Crystal  Space group  Case  Theory  Remark  Result
iridium (Ir)  -  biaxially strained by +3% in the (110) plane, cell otherwise fixed  GFN1-xTB (tight binding)  -  strain energy 40.63 meV atom⁻¹; ⟨σ∥⟩ (tension positive) 12.59 GPa
AsP3  R3m  biaxially strained by -2.25% in the (0001) plane, cell otherwise fixed  r2SCAN+D3(BJ)  doubtful  strain energy 13.23 meV atom⁻¹
CHN5O3  Cc  uniaxial [001] strain of -1.6%  PET-MAD-S 1.6+D3(BJ) (machine-learned potential)  -  strain energy 0.125 meV atom⁻¹; uniaxial stress σ (positive in tension) -0.229 GPa
HfCa6S8  Fm-3m  uniaxial [111] strain of -1.5%  MACE-MPA-0 (machine-learned potential)  -  strain energy 1.234 meV atom⁻¹; uniaxial stress σ (positive in tension) -1.069 GPa